Computed values

Q: What does r²SCAN with HSE06 band edges give for an yttrium vacancy defect in tetragonal yttrium orthoniobate in I41/a (remark: further charges may be stable)?
A: The (2+/1+) thermodynamic transition level above the valence band edge is 1.23 eV, the (2+/1+) thermodynamic transition level below the conduction band edge is 4.23 eV, the (1+/1-) thermodynamic transition level above the valence band edge is 1.28 eV, the (1+/1-) thermodynamic transition level below the conduction band edge is 4.18 eV, the (1-/2-) thermodynamic transition level above the valence band edge is 1.28 eV and the (1-/2-) thermodynamic transition level below the conduction band edge is 4.17 eV.

Task: estimate the r²SCAN with HSE06 band edges result for manganese substituting for zinc in BeZnGe2N4 in I-4.
Answer: (3+/2+) thermodynamic transition level above the valence band edge 0.20 eV, (3+/2+) thermodynamic transition level below the conduction band edge 3.63 eV, (2+/1+) thermodynamic transition level above the valence band edge 0.53 eV, (2+/1+) thermodynamic transition level below the conduction band edge 3.30 eV, (1+/0) thermodynamic transition level above the valence band edge 1.23 eV and (1+/0) thermodynamic transition level below the conduction band edge 2.60 eV

Task: estimate the hybrid DFT (HSE06) result for a silicon vacancy defect in Si2CN4 in Aea2.
Answer: (2+/1+) thermodynamic transition level above the valence band edge 1.09 eV, (2+/1+) thermodynamic transition level below the conduction band edge 4.71 eV, (1+/0) thermodynamic transition level above the valence band edge 2.18 eV, (1+/0) thermodynamic transition level below the conduction band edge 3.61 eV, (0/2-) thermodynamic transition level above the valence band edge 2.73 eV and (0/2-) thermodynamic transition level below the conduction band edge 3.07 eV

Task: estimate the DD-RSH-CAM result for interstitial Ca in CaTe2O5 in P21/c (remark: further charges may be stable).
Answer: (2+/0) thermodynamic transition level above the valence band edge 4.60 eV and (2+/0) thermodynamic transition level below the conduction band edge 1.59 eV

Task: estimate the hybrid DFT (HSE06) result for fluorine substituting for sulfur in CdAg2SiSe3S in Cm.
Answer: (1+/1-) thermodynamic transition level above the valence band edge 1.19 eV and (1+/1-) thermodynamic transition level below the conduction band edge 0.33 eV

Task: estimate the r²SCAN with HSE06 band edges result for copper substituting for magnesium in antifluorite dimagnesium silicide.
Answer: (0/1-) thermodynamic transition level above the valence band edge 0.05 eV and (0/1-) thermodynamic transition level below the conduction band edge 0.51 eV

Task: estimate the DD-RSH-CAM result for Sn on Ga's site in Sr3Ga3SbSi2O14 in P321.
Answer: (1+/1-) thermodynamic transition level above the valence band edge 6.31 eV and (1+/1-) thermodynamic transition level below the conduction band edge 1.28 eV

Q: What does r²SCAN with HSE06 band edges give for a phosphorus vacancy defect in AgLa2P2O in C2/m (site multiplicity 4, Wyckoff letter i, coordinates 0.45, 0, 0.55)?
A: The (1+/0) thermodynamic transition level above the valence band edge is 0.57 eV and the (1+/0) thermodynamic transition level below the conduction band edge is 0.01 eV.